We ran MACE-MPA-0 (machine-learned potential) on Sr4Zn3SF13 (space group P-62m) (middle pair) (remark: doubtful: the cell's symmetry or starting geometry may have kept it from a lower structure) and found that its binding energy E_b of the defect pair (negative for attraction) is 0.382 eV.
We ran DFT (PBEsol) on TaTi7N4 (tantalum titanium nitride) (space group Immm) (closely spaced dopants) (remark: doubtful) and found that its binding energy E_b of the defect pair (negative for attraction) is 0.114 eV.
When PdPt9Al6 intermetallic (space group Cm) (middle pair) is calculated with r2SCAN+SOC (remark: doubtful: it includes the strain energy of another functional's geometry), the binding energy E_b of the defect pair (negative for attraction) is 0.005 eV.
When Ba6Cu3Al2Ga19 intermetallic (space group P2) (widely separated impurity pair) is calculated with DFT (PBEsol), the binding energy E_b of the defect pair (negative for attraction) is 0.114 eV.